First-principles data

r²SCAN predicts that CuAl<sub>2</sub>AsSe<sub>2</sub> (space group #119) (remark: signs depend on the cell's orientation) has a piezoelectric coefficient e15 of 0.01 C m⁻² and a piezoelectric coefficient e31 of 0.02 C m⁻².
r²SCAN gives aluminum orthophosphate (space group #4) (remark: signs depend on the cell's orientation) a piezoelectric coefficient e34 of -0.11 C m⁻² and a piezoelectric coefficient e36 of -0.01 C m⁻².
r2SCAN+rVV10 and r2SCAN gives Ag<sub>2</sub>Al<sub>2</sub>Te<sub>3</sub>Se (space group #5) (remark: signs depend on the cell's orientation) a piezoelectric coefficient e34 of 0.10 C m⁻² and a piezoelectric coefficient e36 of 0.11 C m⁻².
r²SCAN gives La<sub>4</sub>Zr<sub>3</sub>O<sub>12</sub> (space group #1) (remark: signs depend on the cell's orientation) a piezoelectric coefficient e31 of -0.91 C m⁻², a piezoelectric coefficient e32 of -1.88 C m⁻², a piezoelectric coefficient e33 of -1.61 C m⁻², a piezoelectric coefficient e34 of 0.68 C m⁻², a piezoelectric coefficient e35 of 0.80 C m⁻² and a piezoelectric coefficient e36 of 0.29 C m⁻².
r²SCAN gives BiAlO<sub>3</sub> (space group #26) (remark: signs depend on the cell's orientation) a piezoelectric coefficient e15 of 4.57 C m⁻², a piezoelectric coefficient e24 of 2.03 C m⁻², a piezoelectric coefficient e31 of 0.95 C m⁻², a piezoelectric coefficient e32 of 1.52 C m⁻² and a piezoelectric coefficient e33 of 2.59 C m⁻².
r2SCAN+rVV10 and r2SCAN gives GaSiAsS (space group #156) (remark: signs depend on the cell's orientation) a piezoelectric coefficient e15 of 0.01 C m⁻², a piezoelectric coefficient e22 of 0.09 C m⁻², a piezoelectric coefficient e31 of 0.05 C m⁻² and a piezoelectric coefficient e33 of -0.05 C m⁻².
r2SCAN+U and HSE06 gives BaCoRhO<sub>6</sub> (space group #1) (remark: signs depend on the cell's orientation) a piezoelectric coefficient e11 of 0.13 C m⁻², a piezoelectric coefficient e12 of -0.17 C m⁻², a piezoelectric coefficient e13 of -0.19 C m⁻², a piezoelectric coefficient e14 of -0.23 C m⁻², a piezoelectric coefficient e15 of -0.02 C m⁻² and a piezoelectric coefficient e16 of 0.16 C m⁻².
r²SCAN predicts that Ag<sub>3</sub>TiF<sub>7</sub> (space group #160) (remark: signs depend on the cell's orientation) has a piezoelectric coefficient e15 of 0.05 C m⁻², a piezoelectric coefficient e22 of -0.25 C m⁻², a piezoelectric coefficient e31 of 0.02 C m⁻² and a piezoelectric coefficient e33 of 0.17 C m⁻².
r2SCAN+U and HSE06 gives Lu<sub>2</sub>V<sub>2</sub>O<sub>7</sub> (space group #1) (remark: signs depend on the cell's orientation) a piezoelectric coefficient e31 of 0.41 C m⁻², a piezoelectric coefficient e32 of 0.20 C m⁻², a piezoelectric coefficient e33 of -0.56 C m⁻², a piezoelectric coefficient e34 of 0.25 C m⁻², a piezoelectric coefficient e35 of 0.52 C m⁻² and a piezoelectric coefficient e36 of -0.57 C m⁻².
r2SCAN+rVV10 and r2SCAN gives SrCaZnBi<sub>2</sub> (space group #36) (remark: signs depend on the cell's orientation) a piezoelectric coefficient e15 of 0.11 C m⁻², a piezoelectric coefficient e24 of 0.22 C m⁻², a piezoelectric coefficient e31 of 0.36 C m⁻², a piezoelectric coefficient e32 of 0.54 C m⁻² and a piezoelectric coefficient e33 of -0.81 C m⁻².
r²SCAN gives BeGeN<sub>2</sub> (space group #33) (remark: signs depend on the cell's orientation) a piezoelectric coefficient e15 of -0.08 C m⁻², a piezoelectric coefficient e24 of -0.05 C m⁻², a piezoelectric coefficient e31 of -0.12 C m⁻², a piezoelectric coefficient e32 of -0.20 C m⁻² and a piezoelectric coefficient e33 of 0.28 C m⁻².
r2SCAN and HSE06 predicts that AlB<sub>12</sub>C<sub>2</sub> (space group #8) (remark: signs depend on the cell's orientation) has a piezoelectric coefficient e11 of -0.73 C m⁻², a piezoelectric coefficient e12 of 0.57 C m⁻², a piezoelectric coefficient e13 of 0.50 C m⁻², a piezoelectric coefficient e15 of -0.60 C m⁻², a piezoelectric coefficient e24 of 0.11 C m⁻² and a piezoelectric coefficient e26 of -0.45 C m⁻².
r2SCAN+rVV10 and r2SCAN predicts that SrSn<sub>3</sub>S<sub>4</sub> (space group #6) (remark: signs depend on the cell's orientation) has a piezoelectric coefficient e31 of -0.23 C m⁻², a piezoelectric coefficient e32 of -0.01 C m⁻², a piezoelectric coefficient e33 of -0.31 C m⁻² and a piezoelectric coefficient e35 of 0.25 C m⁻².
r²SCAN gives NaYP2O7 (space group P21) (remark: signs depend on the cell's orientation) a piezoelectric coefficient e14 of 0.17 C m⁻², a piezoelectric coefficient e16 of -0.08 C m⁻², a piezoelectric coefficient e21 of -0.26 C m⁻², a piezoelectric coefficient e22 of -0.39 C m⁻², a piezoelectric coefficient e23 of 0.39 C m⁻² and a piezoelectric coefficient e25 of 0.08 C m⁻².
r²SCAN predicts that BaMg<sub>3</sub>TiN<sub>4</sub> (space group #8) (remark: signs depend on the cell's orientation) has a piezoelectric coefficient e11 of -0.11 C m⁻², a piezoelectric coefficient e12 of 0.20 C m⁻², a piezoelectric coefficient e13 of -0.16 C m⁻², a piezoelectric coefficient e15 of -0.11 C m⁻², a piezoelectric coefficient e24 of -0.24 C m⁻² and a piezoelectric coefficient e26 of 0.13 C m⁻².
r2SCAN+U and HSE06 predicts that CrV2MoO6 (space group R3) (remark: signs depend on the cell's orientation) has a piezoelectric coefficient e11 of -0.16 C m⁻², a piezoelectric coefficient e14 of -0.17 C m⁻², a piezoelectric coefficient e15 of -0.20 C m⁻², a piezoelectric coefficient e22 of 0.00 C m⁻², a piezoelectric coefficient e31 of 0.56 C m⁻² and a piezoelectric coefficient e33 of 0.49 C m⁻².
r2SCAN+rVV10 and r2SCAN gives GaSe<sub>2</sub> (space group #1) (remark: signs depend on the cell's orientation) a piezoelectric coefficient e11 of -0.07 C m⁻², a piezoelectric coefficient e12 of 0.17 C m⁻², a piezoelectric coefficient e13 of 0.01 C m⁻², a piezoelectric coefficient e14 of 0.03 C m⁻², a piezoelectric coefficient e15 of -0.08 C m⁻² and a piezoelectric coefficient e16 of 0.14 C m⁻².
r²SCAN gives Hf<sub>2</sub>Ni<sub>2</sub>InSb (space group #122) (remark: signs depend on the cell's orientation) a piezoelectric coefficient e14 of 0.07 C m⁻² and a piezoelectric coefficient e36 of 0.06 C m⁻².
r²SCAN predicts that Sr<sub>2</sub>As<sub>6</sub>O<sub>11</sub> (space group #1) (remark: signs depend on the cell's orientation) has a piezoelectric coefficient e31 of 0.01 C m⁻², a piezoelectric coefficient e32 of -0.33 C m⁻², a piezoelectric coefficient e33 of -0.01 C m⁻², a piezoelectric coefficient e34 of -0.03 C m⁻², a piezoelectric coefficient e35 of 0.00 C m⁻² and a piezoelectric coefficient e36 of 0.12 C m⁻².
r²SCAN gives MgZn<sub>2</sub>WO<sub>6</sub> (space group #146) (remark: signs depend on the cell's orientation) a piezoelectric coefficient e11 of -0.40 C m⁻², a piezoelectric coefficient e14 of 0.06 C m⁻², a piezoelectric coefficient e15 of -0.68 C m⁻², a piezoelectric coefficient e22 of -0.04 C m⁻², a piezoelectric coefficient e31 of 0.39 C m⁻² and a piezoelectric coefficient e33 of -1.68 C m⁻².
r2SCAN+rVV10 and r2SCAN gives InAl<sub>2</sub>As<sub>3</sub> (space group #9) (remark: signs depend on the cell's orientation) a piezoelectric coefficient e11 of 0.01 C m⁻², a piezoelectric coefficient e12 of -0.02 C m⁻², a piezoelectric coefficient e13 of 0.01 C m⁻², a piezoelectric coefficient e15 of 0.01 C m⁻², a piezoelectric coefficient e24 of 0.01 C m⁻² and a piezoelectric coefficient e26 of -0.02 C m⁻².
r²SCAN gives Zr<sub>2</sub>Ni<sub>2</sub>GaSb (space group #122) (remark: signs depend on the cell's orientation) a piezoelectric coefficient e14 of -0.23 C m⁻² and a piezoelectric coefficient e36 of -0.20 C m⁻².
r2SCAN+rVV10 and r2SCAN predicts that cadmium(II) selenide (space group #160) (remark: signs depend on the cell's orientation) has a piezoelectric coefficient e15 of -0.14 C m⁻², a piezoelectric coefficient e22 of 0.06 C m⁻², a piezoelectric coefficient e31 of -0.17 C m⁻² and a piezoelectric coefficient e33 of 0.30 C m⁻².
r2SCAN+rVV10 and r2SCAN gives BaSrMgP<sub>2</sub> (space group #36) (remark: signs depend on the cell's orientation) a piezoelectric coefficient e15 of -0.07 C m⁻², a piezoelectric coefficient e24 of -0.46 C m⁻², a piezoelectric coefficient e31 of 0.01 C m⁻², a piezoelectric coefficient e32 of -0.23 C m⁻² and a piezoelectric coefficient e33 of 0.17 C m⁻².